Computed values

When PbSrSe₂ [P4/mmm] is calculated with DFT (PBEsol), the bulk modulus B0 is 50 GPa.

We ran DFT (PBEsol) on Mo₃CP₂ [R32] and found that its bulk modulus B0 is 268 GPa.

We ran MACE-MPA-0 (machine-learned potential) on GaY₃N [Pm3̄m] and found that its bulk modulus B0 is 89 GPa.

We ran DFT (PBEsol) on BiIr₂Hf₂Sb [P4̄m2] and found that its bulk modulus B0 is 160 GPa.

When SnPbZnMgSe₄ [P2/m] is calculated with DFT (PBEsol), the bulk modulus B0 is 62 GPa.

We ran HSE06 hybrid DFT on TaZrSi [I4/mmm] and found that its bulk modulus B0 is 169 GPa.

When SnAu₃ [Pmmn] is calculated with DFT (PBEsol), the bulk modulus B0 is 125 GPa.

We ran HSE06 hybrid DFT on In4N2AsSb [Pmm2] and found that its bulk modulus B0 is 80 GPa.